Computed values

formula; symmetry; system; functional; mixing energy [meV atom⁻¹]; interaction parameter of mixing Ω_mix [eV per shared site]; mass density [g/cm3]; relative volume deviation from Vegard's law [%]
Ca2Ga1.786Al0.214O5; Ima2; random alloy; DFT (r2SCAN); 0.2; 0.011; 4.47; -0.1